Simulation summary

Task: estimate the r2SCANh result for Ta2ZnBa3O9 in P-3m1, No. 164.
Answer: formation energy per atom -3.12 eV/atom

Q: What does PBE give for full-Heusler SnNi2Sc?
A: The ρ_calc is 7.58 g/cc, the decomposition energy (negative if stable) is -26 meV per atom, the cohesive energy is 4.75 eV/atom and the DOS(EF) is 0.64 per eV per atom.

Q: What does HSEsol give for RhCuRb2Br6 in I4/m, No. 87?
A: The computed smallest valence-to-conduction band separation at the same k-point is 1.88 eV, the ρ_calc is 5.00 g/cc and the decomposition energy (negative if stable) is 59 meV per atom.

Task: estimate the r2SCAN result for HgCa2As2 in I4/mmm, No. 139.
Answer: net spin moment 0.00 μB per atom

Q: What does DD-r2SCANH with spin-orbit coupling give for fluorite ZrO2?
A: The energy by which the lowest direct gap exceeds the band gap with the DD-r2SCANH functional is 0.37 eV.

Task: estimate the r2SCAN+rVV10 result for MnAgCs2Cl6 in Fm-3m, No. 225.
Answer: net spin moment 0.40 μB per atom

Q: What does PBEsol give for NiBe in Pm-3m?
A: The volume per atom is 8.6 Å3/atom.

Q: What does LDA give for Pd2FeNaO6 in C2/m, No. 12 (compare: mixture)?
A: The computed LDA band gap is 0.00 eV.

Task: estimate the r2SCAN result for FeWTiB2 in Cmmm, No. 65.
Answer: volume per atom 10.4 Å3/atom

Q: What does HSEsol give for WCl4 in C2/m, No. 12?
A: The net spin moment is 0.00 μB per atom.

Task: estimate the PBE result for RhBaAsF in P4/nmm, No. 129.
Answer: net spin moment 0.00 μB per atom

Q: What does r2SCAN give for CoCr2H5 in I4mm, No. 107?
A: The largest atomic magnetic moment is 3.05 μ_B, the saturation magnetisation μ_0M_s is 1.62 T, the magnitude of the spin polarisation of the Fermi-level density of states is 100 % and the E(lowest non-FM order) − E(FM) is 62 meV per magnetic atom.

Task: estimate the r2SCAN result for Ba5AgSb3 in P63/mcm.
Answer: net spin moment 0.00 μB per atom

Task: estimate the optB86b-vdW result for Er2LiNaTe4 in R-3m, No. 166.
Answer: volume per atom 29.2 Å3/atom

Task: estimate the the learned potential PET-MAD, at its own relaxed structure and not DFT's result for Pd4RbSb2 in I4/mmm, No. 139.
Answer: MLIP equilibrium volume V0 26.86 Å3/atom, MLFF formation energy at the MLFF-optimized geometry -0.152 eV/atom and distance to the convex hull for the structure optimised solely with a machine-learnt potential 329 meV per atom

Task: estimate the r2SCAN result for AuLaAs2 in Amm2, No. 38.
Answer: formation energy per atom -0.93 eV/atom